Computed values

Crystal, Space group, Theory, Nearest-neighbour bond length d(Mo–Al) [Å], First-neighbor distance r(Mo–Mo) [Å]
MoAl, Fd-3m, r2SCAN, 2.68, 2.68